Computed values

- In<sub>2</sub>AlGaO<sub>6</sub> (R3, no. 146): GGA-PBEsol energy of mixing ΔE<sub>mix</sub> (reference states: InAlO<sub>3</sub> and InGaO<sub>3</sub>, both in space group R3) 12.65 meV/atom